Calculated properties

- near-interface interstitial H atom in the SiO₂-on-GaN(11̄00) stack, 5.7 Å into the GaN from interface 1, bonded to 1 Ga + 1 N at charge +1, bonded to 3 Ga at charge -1: HSE06 (remark: one site in one model) total spin magnetization in charge state +1 0.00 μB, distance from the H atom to its nearest bonded neighbor, N, in the +1 charge state 1.011 Å, IAO partial charge on H (charge state +1) 0.24 e
- missing O atom with N added, near the boundary of amorphous SiO₂ on amorphous InGaZnO₄, 2.2 Å into the amorphous InGaZnO4 from interface 1: HSE06 (remark: one site in one model) total spin magnetization in charge state +4 1 μB, distance from the N atom to its nearest bonded neighbor, O, in the +4 charge state 1.282 Å, IAO partial charge on N (charge state +4) 0.15 e, peak single-atom spin from Hirshfeld population analysis, on N, in the +4 charge state 0.56 μB
- H interstitial near the amorphous HfO₂/amorphous InGaZn₄O₇ interface, 1.1 Å into the amorphous HfO2 from interface 1, bonded to 1 O at charge +1, bonded to 1 Hf + 1 Zn at charge -1: HSE06 (remark: one site in one model) total spin magnetization in charge state +1 0.00 μB, distance from the H atom to its nearest bonded neighbor, O, in the +1 charge state 0.993 Å, IAO partial charge on H (charge state +1) 0.36 e
- C dangling bond (backed by three Si) with added SH near the interface of SiO2 on the polar faces of 4H-SiC, 0.9 Å into the 4H-SiC from interface 2, the C face, (000-1), of 4H-SiC against SiO2: HSE06 (remark: one site in one model) total spin magnetization in charge state +1 1 μB, peak single-atom spin from Hirshfeld population analysis, on S, in the +1 charge state 0.49 μB
- an O vacancy with added 2 H near the interface of amorphous HfO2 on amorphous In3GaZn2O8, 0.5 Å into the amorphous In3GaZn2O8 from interface 2: HSE06 (remark: one site in one model) total spin magnetization in charge state +2 0.00 μB
- single oxygen vacancy flanked by 2 N that substitute for 2 O, near the interface of amorphous Al₂O₃ on amorphous InGaZnO₄, 2.0 Å into the amorphous Al2O3 from interface 1: HSE06 (remark: one site in one model) total spin magnetization in charge state +1 1 μB, peak single-atom spin from Hirshfeld population analysis, on N, in the +1 charge state 0.77 μB
- H on Se's site in free-standing monolayer 1T-SnSe2: HSE06 (remark: such sites, shapes and spins missed their lab check) net spin polarization N_↑ − N_↓ in the +1 charge state 0.0 μB, nearest-neighbor distance of the H atom (to Sn) in the +1 charge state 1.76 Å, Bader charge of the H atom in charge state +1 -0.37 e, net spin polarization N_↑ − N_↓ in the -1 charge state 0.0 μB, nearest-neighbor distance of the H atom (to Sn) in the -1 charge state 1.77 Å, Bader charge of the H atom in charge state -1 -0.36 e
- single oxygen vacancy flanked by 2 N that substitute for 2 O, near the interface of amorphous Al₂O₃ on amorphous InGa₃Zn₂O₈, 0.7 Å into the amorphous Al2O3 from interface 1: HSE06 (remark: one site in one model) total spin magnetization in charge state +4 2 μB, peak single-atom spin from Hirshfeld population analysis, on N, in the +4 charge state 0.91 μB
- single Br atom adsorbed on a suspended h-BN monolayer: HSE06 (remark: such sites, shapes and spins missed their lab check) net spin polarization N_↑ − N_↓ in the -1 charge state 0.0 μB
- one H2 molecule on free-standing graphene with a single C vacancy, dissociated and chemisorbed: HSE06-D3(BJ) on r²SCAN+rVV10 geometries (remark: one such state, which may not be the lowest) total spin moment Ms 2 μB
- one F atom on free-standing monolayer h-BN with a four-atom hole (one N and its three neighbours) whose 6 rim atoms are replaced by O, where it lands: rev-vdW-DF2 on r²SCAN+rVV10 geometries total spin moment Ms 1 μB
- an adatom of Hf on free-standing monolayer 1T-PtSe2: HSE06 (remark: the same atoms are lower as another defect; the spin is unsure; such sites, shapes and spins missed their lab check) net spin polarization N_↑ − N_↓ in the +2 charge state 2 μB
- interstitial Cu atom in hydrogenated amorphous silicon containing 10 at.% hydrogen, charge 0, mean over cells: r2SCAN (remark: a learned potential made the glass; charge or spin leaves the guest in some cells; a saddle is unconfirmed) total spin magnetic moment at the top of the migration barrier 1 μB, nearest-neighbor distance of Cu at the transition state of migration 2.17 Å, glass strain energy at the top of the migration barrier 0.17 eV
- substitutional nitrogen on the oxygen site with additional hydrogen in the vicinity of the amorphous Al₂O₃/bixbyite In₂O₃(001) interface, 7.2 Å into the bixbyite In2O3 from interface 1: HSE06 (remark: one site in one model; the passivant doesn't stay bonded at the defect) total spin magnetization in charge state +1 1 μB, peak single-atom spin from Hirshfeld population analysis, on N, in the +1 charge state 0.75 μB
- Sc_W defect in a free-standing 2H-WSe₂ monolayer: HSE06 (remark: the spin is unsure; may be a broken-symmetry spin state; such sites, shapes and spins missed their lab check) net spin polarization N_↑ − N_↓ in the +1 charge state 0.0 μB
- model 2 of the SiO₂/Si(111) interface, Si dangling bond (backed by three Si, a centre of the Pb family) near the interface, 1.1 Å into the Si from interface 2: HSE06 (remark: one site in one model) total spin magnetization in charge state 0 1 μB, minimum bond length at the Si atom (Si–Si bond), charge state 0 2.327 Å, IAO partial charge on Si (charge state 0) -0.01 e, peak single-atom spin from Hirshfeld population analysis, on Si, in the 0 charge state 0.58 μB
- adsorbed Sn atom on suspended monolayer SnS with the puckered, black-phosphorus-like structure: HSE06 (remark: such sites, shapes and spins missed their lab check) net spin polarization N_↑ − N_↓ in the +2 charge state 0.0 μB, net spin polarization N_↑ − N_↓ in the +1 charge state 1 μB, net spin polarization N_↑ − N_↓ in the 0 charge state 0.0 μB, net spin polarization N_↑ − N_↓ in the -1 charge state 1 μB, net spin polarization N_↑ − N_↓ in the -2 charge state 0.0 μB
- an O vacancy with added 2 F near the interface of amorphous HfO2 on amorphous In2O3, 2.4 Å into the amorphous In2O3 from interface 1: HSE06 (remark: one site in one model) total spin magnetization in charge state 0 0.00 μB
- Ru_W defect in a free-standing 2H-WS₂ monolayer: HSE06 (remark: such sites, shapes and spins missed their lab check) net spin polarization N_↑ − N_↓ in the 0 charge state 0.0 μB, nearest-neighbor distance of the Ru atom (to S) in the 0 charge state 2.31 Å, Bader charge of the Ru atom in charge state 0 0.54 e, net spin polarization N_↑ − N_↓ in the -1 charge state 1 μB, nearest-neighbor distance of the Ru atom (to S) in the -1 charge state 2.33 Å, Bader charge of the Ru atom in charge state -1 0.59 e
- substitutional Sb at a Si dangling-bond site back-bonded to three N atoms near the SiO₂/Si₃N₄ interface, 2.0 Å into the amorphous Si3N4 from interface 1: HSE06 (remark: one site in one model) total spin magnetization in charge state 0 0.00 μB, distance from the Sb atom to its nearest bonded neighbor, N, in the 0 charge state 2 Å, IAO partial charge on Sb (charge state 0) 1.25 e
- O vacancy near the monoclinic-HfO₂(001)/amorphous-SiO₂ interface, 5.9 Å into the monoclinic HfO2 from interface 1, at a site bonded to 3 Hf: HSE06 (remark: one site in one model) total spin magnetization in charge state -1 1 μB, shortest Hf-Hf distance across the vacancy in charge state -1 3.23 Å, peak single-atom spin from Hirshfeld population analysis, on Hf, in the -1 charge state 0.38 μB
- interstitial H near the Si₀.₇₅Ge₀.₂₅/Si(001) heterointerface, Si₀.₇₅Ge₀.₂₅ coherent with the Si substrate, 6.8 Å into the Si from interface 1, bonded to 2 Si at charge +1, bonded to 1 Si at charge -1: HSE06 (remark: one site in one model) total spin magnetization in charge state -1 0.00 μB, distance from the H atom to its nearest bonded neighbor, Si, in the -1 charge state 1.713 Å, IAO partial charge on H (charge state -1) -0.24 e
- an adatom of S on free-standing monolayer MoS2 (2H) under 2% biaxial tension: HSE06 (remark: such sites, shapes and spins missed their lab check) net spin polarization N_↑ − N_↓ in the 0 charge state 0.0 μB
- excess Mg atom in a SiC:H dielectric with 42% H, charge 0, mean over cells: r2SCAN (remark: the glass is a bond-switching model) initial-state total magnetic moment for migration 0 μB, Mg nearest-neighbor distance before migration 1.76 Å, deformation energy of the glass, initial site of the hop 3.90 eV
- one Br atom on free-standing monolayer 1H-WS2 with one S vacancy in the upper face, where it lands from above: HSE06-D3(BJ) on r²SCAN+rVV10 geometries total spin moment Ms 1 μB, calculated Γ-point band gap (80-atom sheet supercell) 1.06 eV
- Ar/V_C-graphene (one Ar atom, single vacancy, free-standing sheet), at the transition state for passing through: rev-vdW-DF2 on r²SCAN+rVV10 geometries total spin moment Ms 0.00 μB, size of the largest atomic moment that opposes the main one (in its PAW sphere) 0.18 μB, size of the largest atomic moment (in its PAW sphere) 0.36 μB
- one Si atom on free-standing graphene with a divacancy, at the transition state for passing through: r²SCAN+rVV10 total spin moment Ms 0.00 μB
- N-Si2 dangling bond near the polar GaN/Si₃N₄ interfaces, 3.4 Å into the amorphous Si3N4 from interface 2, the N face, (000-1), of GaN against Si3N4: HSE06 (remark: one site in one model) total spin magnetization in charge state 0 1 μB, distance from the N atom to its nearest bonded neighbor, Si, in the 0 charge state 1.74 Å, IAO partial charge on N (charge state 0) -0.82 e, peak single-atom spin from Hirshfeld population analysis, on N, in the 0 charge state 0.65 μB
- O vacancy near the interface of a HfO₂ and SiO₂ bilayer on Si(001), HfO₂ outermost, 2.7 Å into the amorphous HfO2 from interface 2, the first interface of SiO2 with HfO2, at a site bonded to 3 Hf: HSE06 (remark: one site in one model) total spin magnetization in charge state +1 1 μB, shortest Hf-Hf distance across the vacancy in charge state +1 3.40 Å, peak single-atom spin from Hirshfeld population analysis, on Hf, in the +1 charge state 0.26 μB
- O vacancy near the interface of amorphous HfO₂ on monolayer WSe₂, 1.5 Å into the amorphous HfO2 from interface 2, at a site bonded to 3 Hf: HSE06+D3(BJ) (remark: one site in one model) total spin magnetization in charge state +1 1 μB, shortest Hf-Hf distance across the vacancy in charge state +1 3.32 Å, peak single-atom spin from Hirshfeld population analysis, on Hf, in the +1 charge state 0.31 μB
- As dangling bond (backed by one Al, one Ga and one In) near the interface of Al₂O₃ on As-terminated In₀.₅Ga₀.₅As(001), 1.1 Å into the In0.5Ga0.5As from interface 1, the upper As-terminated (001) face of In0.5Ga0.5As against Al2O3: HSE06 (remark: one site in one model) total spin magnetization in charge state 0 1 μB, distance from the As atom to its nearest bonded neighbor, Al, in the 0 charge state 2.427 Å, IAO partial charge on As (charge state 0) -0.21 e, peak single-atom spin from Hirshfeld population analysis, on As, in the 0 charge state 0.42 μB
- single helium atom on an unsupported h-BN monolayer missing one boron atom, at the transition state for passing through: rev-vdW-DF2 on r²SCAN+rVV10 geometries total spin moment Ms 1 μB, size of the largest atomic moment that opposes the main one (in its PAW sphere) 0.60 μB, size of the largest atomic moment (in its PAW sphere) 0.62 μB